Simulation summary

Q: What does r²SCAN+U give for CrMoO3 (P-3)?
A: The formation energy is -2.1 eV per atom.